First-principles data

Calculations on monoclinic AlCo (C2/m) (treated as non-magnetic) with PBEsol (remark: doubtful: it includes the strain energy of another functional's geometry) yield an energy difference ΔE relative to the calculation started from ferromagnetic (FM) order of -0.83 meV per Co atom.
With PBE, we obtain for orthorhombic Al2Co3Pt3 (Fmmm) (AFM stacking of FM (001) layers) (remark: doubtful: it includes the strain energy of another functional's geometry) an energy difference ΔE relative to the calculation started from ferromagnetic (FM) order of 31.65 meV per Co atom.
With PBE, we obtain for orthorhombic Co3Pd (Imm2) (treated as non-magnetic) (remark: doubtful: it includes the strain energy of another functional's geometry) an energy difference ΔE relative to the calculation started from ferromagnetic (FM) order of 362.3 meV per Co atom.